Simulation summary

When tetragonal silver indium telluride (P-4m2) is calculated with r²SCAN with spin-orbit coupling, the valley splitting energy at the top of the valence band with the r2SCAN meta-GGA is 0.000 meV.
When orthorhombic Ga9Sb7H2Te2 (Amm2) is calculated with r²SCAN with spin-orbit coupling, the valley splitting energy at the top of the valence band with the r2SCAN meta-GGA is 0.000 meV.
We ran r²SCAN with spin-orbit coupling on Cd2PI (P-42c) and found that its valley splitting energy at the top of the valence band with the r2SCAN meta-GGA is 0.000 meV.
When tetragonal HgZnGeSe4 (I-4) is calculated with r²SCAN with spin-orbit coupling, the valley splitting energy at the top of the valence band with the r2SCAN meta-GGA is 0.000 meV.
We ran r²SCAN with spin-orbit coupling on LaBiWO6 (Pc) and found that its valley splitting energy at the top of the valence band with the r2SCAN meta-GGA is 0.000 meV.
When sulvanite Cu3NbTe4 is calculated with r²SCAN with spin-orbit coupling, the valley splitting energy at the top of the valence band with the r2SCAN meta-GGA is 0.000 meV.
When Hg2SnSe4 (I-4) is calculated with r²SCAN with spin-orbit coupling, the valley splitting energy at the top of the valence band with the r2SCAN meta-GGA is 0.000 meV.
When BaCuSbSe3 (Cc) is calculated with r²SCAN with spin-orbit coupling, the valley splitting energy at the top of the valence band with the r2SCAN meta-GGA is 10 meV.